DFT results

| formula | functional | remark | formation energy referenced to solid Al and gas-phase CH4, HF and H2 [eV] |
|---|---|---|---|
| AlH(CH3)2F adsorbed on Al/Ir-terminated IrAl(110) | optB88-vdW//rev-vdW-DF2 | the same calculation in rev-vdW-DF2 missed its lab check; a bond is so stretched that an adsorbate may be little more than its pieces; some starts fell apart, so it may be short-lived | -2.83 |